- SrAu<sub>2</sub> in P6/mmm: PBEsol net magnetization 0.00 Bohr magnetons per atom
- MgZn<sub>5</sub>O<sub>6</sub> in Cmmm: r2SCAN net magnetization 0.00 Bohr magnetons per atom
- ThIrSi2 in Cmcm: r2SCAN net magnetization 0.00 Bohr magnetons per atom
- NaCuHfS<sub>3</sub> in Cmcm: r2SCAN+rVV10 net magnetization 0.00 Bohr magnetons per atom
- CsSnCl3 in Cmcm: r2SCAN+rVV10 net magnetization 0.00 Bohr magnetons per atom
- Hg<sub>2</sub>TaOF<sub>5</sub> in P-1: r2SCAN+D4 net magnetization 0.00 Bohr magnetons per atom
- WMoSe<sub>2</sub>S<sub>2</sub> in P-6m2: r2SCAN+D4 net magnetization 0.00 Bohr magnetons per atom
- NH4BF4 in P-4: r2SCAN+rVV10 net magnetization 0.00 Bohr magnetons per atom
- SnF<sub>3</sub> in Fm-3m: r2SCAN+rVV10 net magnetization 0.00 Bohr magnetons per atom
- OsRhAs2 in Pmn21: PBEsol net magnetization 0.00 Bohr magnetons per atom
- Li<sub>5</sub>ON in R3m: HSE06+D3 net magnetization 0.00 Bohr magnetons per atom
- PdB in P213: r2SCAN net magnetization 0.00 Bohr magnetons per atom
- Na<sub>6</sub>O<sub>2</sub>(O<sub>2</sub>) in Immm: r2SCAN+rVV10 net magnetization 0.00 Bohr magnetons per atom
- CsCl-type iron monosilicide: r2SCAN net magnetization 0.00 Bohr magnetons per atom [experiment: FeSi (phase not stated): saturation moment per atom = 0.1 μB (5 K, disordered alloy, per Fe atom, magnetisation measurements)]
- Ti<sub>4</sub>N<sub>3</sub> in R-3m: r2SCAN net magnetization 0.00 Bohr magnetons per atom
- CsAuBr3 perovskite in I4/mmm: PBE0 net magnetization 0.00 Bohr magnetons per atom
- ScAsP<sub>4</sub> in P2<sub>1</sub>/m: r2SCAN net magnetization 0.00 Bohr magnetons per atom
- MgZnNF in Imma: HSE06 net magnetization 0.00 Bohr magnetons per atom
- Na<sub>2</sub>Li<sub>2</sub>Cu<sub>2</sub>Se<sub>3</sub> in Immm: HSE06 net magnetization 0.00 Bohr magnetons per atom
- InAlP2Se8 in P222: optB86b-vdW net magnetization 0.00 Bohr magnetons per atom
- Cs<sub>2</sub>PoSeS in Cc: r2SCAN net magnetization 0.00 Bohr magnetons per atom
- Na<sub>2</sub>RuONCl<sub>5</sub> in Pmn2<sub>1</sub>: r2SCAN+rVV10 net magnetization 0.00 Bohr magnetons per atom
- AgNbMoO<sub>6</sub> in Cm: r2SCAN net magnetization 0.00 Bohr magnetons per atom
- NaSn<sub>2</sub>F<sub>5</sub> in Ccce: r2SCAN+rVV10 net magnetization 0.00 Bohr magnetons per atom